First-principles data

At the rVV10 level, Pd₂HfGe₂ in I4/mmm (on the lattice of Co2HfGe2) shows a density of states within about 0.2 eV of the Fermi energy of 0.484 states/eV per atom. According to SCAN+rVV10, Sb₂PBi in I4̄2d (remark: doubtful) has a density of states within about 0.2 eV of the Fermi energy of 0.572 states/eV per atom. At the rSCAN level, MnFePtNi in P4mm (at 6 GPa) (remark: not the ground state) shows a density of states within about 0.2 eV of the Fermi energy of 0.773 states/eV per atom, a Fermi velocity averaged over the Fermi surface of 3.011 10⁵ m/s, a degree of spin polarisation around EF of -65.17 % and a largest atomic spin magnetic moment of 3.788 Bohr magnetons. At the DFT (LDA) level, hexagonal ditantalum nitride in P3̄1m (+2.4% uniaxial strain along [1-100]) shows a density of states within about 0.2 eV of the Fermi energy of 0.372 states/eV per atom. At the MS2 level, FePtAuCu in I4̄m2 shows a density of states within about 0.2 eV of the Fermi energy of 0.512 states/eV per atom, a Fermi velocity averaged over the Fermi surface of 3.887 10⁵ m/s, a degree of spin polarisation around EF of -55.53 % and a largest atomic spin magnetic moment of 3.147 Bohr magnetons. According to LAK, γ′-TaCo₃ (+3% uniaxial strain along [111], other dimensions held) has a density of states within about 0.2 eV of the Fermi energy of 0.622 states/eV per atom and a Fermi velocity averaged over the Fermi surface of 2.956 10⁵ m/s. At the optB86b-vdW level, ScTiPt in P-62m shows a density of states within about 0.2 eV of the Fermi energy of 0.776 states/eV per atom. At the DFT-PBEsol level, Co₄NiCu₃ in R3̄m (+0.5% biaxial strain in the (10-10) plane) shows a density of states within about 0.2 eV of the Fermi energy of 1.075 states/eV per atom, a degree of spin polarisation around EF of -71.96 %, a largest atomic spin magnetic moment of 1.610 Bohr magnetons, a ΔE vs. the undeformed cell of 0.522 meV atom⁻¹ and a mean in-plane normal stress in the tension-positive convention of 1.689 GPa. According to DFT (r2SCAN), LiRuSe₃ in R3̄ has a density of states within about 0.2 eV of the Fermi energy of 0.756 states/eV per atom. At the LAK level, tantalum carbide in P6̄2m (-2% biaxial strain in the (10-10) plane) shows a density of states within about 0.2 eV of the Fermi energy of 0.510 states/eV per atom. At the hybrid DFT (HSE06) level, Zr₄N₅ in C2/m shows a density of states within about 0.2 eV of the Fermi energy of 0.173 states/eV per atom. At the hybrid DFT (HSE06) level, RhAlCu₂ in Pmm2 (-1% biaxial strain in the (001) plane) shows a density of states within about 0.2 eV of the Fermi energy of 0.279 states/eV per atom, a ΔE vs. the undeformed cell of 2.540 meV atom⁻¹ and a mean in-plane normal stress in the tension-positive convention of -3.036 GPa. At the DFT-PBEsol level, PdAu in Pm3̄m shows a density of states within about 0.2 eV of the Fermi energy of 0.735 states/eV per atom and a Fermi velocity averaged over the Fermi surface of 4.392 10⁵ m/s. According to DFT (r2SCAN), SnGe₂STe₂ in P3̄m1 has a density of states within about 0.2 eV of the Fermi energy of 0.035 states/eV per atom. At the DFT-PBEsol level, Cu₅Sn in R32 (+1.5% shear strain between [1-100] and [0001]) shows a density of states within about 0.2 eV of the Fermi energy of 0.280 states/eV per atom, a ΔE vs. the undeformed cell of 0.465 meV atom⁻¹ and a shear stress of 0.776 GPa. At the r2SCAN+rVV10 level, Ta₂Re in I4/mmm shows a density of states within about 0.2 eV of the Fermi energy of 0.331 states/eV per atom and a Fermi velocity averaged over the Fermi surface of 7.730 10⁵ m/s. According to DFT (r2SCAN), Ba₃BiO in Pm3̄m (+2% biaxial strain in the (111) plane, other dimensions held) has a density of states within about 0.2 eV of the Fermi energy of 0.549 states/eV per atom, a ΔE vs. the undeformed cell of 6.593 meV atom⁻¹ and a mean in-plane normal stress in the tension-positive convention of 1.734 GPa. According to hybrid DFT (HSE06), CsRbZn₂Bi₂ in P4mm has a density of states within about 0.2 eV of the Fermi energy of 0.124 states/eV per atom. At the rev-vdW-DF2 level, NbCdI₄ in C2/m (+1.5% shear strain between [001] and [010]) shows a density of states within about 0.2 eV of the Fermi energy of 0.711 states/eV per atom, a ΔE vs. the undeformed cell of 0.407 meV atom⁻¹ and a shear stress of 0.258 GPa. According to WC, YHfNi₂ in P4/mmm (on the lattice of YHfIr2) has a density of states within about 0.2 eV of the Fermi energy of 0.730 states/eV per atom and a Fermi velocity averaged over the Fermi surface of 3.853 10⁵ m/s. According to DFT-PBEsol, Sr2RhCoSi2 in P-4m2 has a density of states within about 0.2 eV of the Fermi energy of 0.524 states/eV per atom. According to DFT-PBEsol, FeIr6Cu in P4/mmm (-3.6% uniaxial strain along [110]) has a density of states within about 0.2 eV of the Fermi energy of 1.311 states/eV per atom, a degree of spin polarisation around EF of 17.88 %, a largest atomic spin magnetic moment of 2.247 Bohr magnetons, a ΔE vs. the undeformed cell of 26.23 meV atom⁻¹ and a σ_uniaxial (tensile > 0) of -18.00 GPa. According to rSCAN, HfNbLiCuSn₄ in Pmm2 (on the lattice of HfZrLiCuSn4) has a density of states within about 0.2 eV of the Fermi energy of 0.255 states/eV per atom. According to HSEsol, IrRu in P3̄m1 has a density of states within about 0.2 eV of the Fermi energy of 0.752 states/eV per atom.